* tetragonal Sc4NiRh(310) (space group I422, No. 97): r2SCAN surface formation energy 1.4 J/m2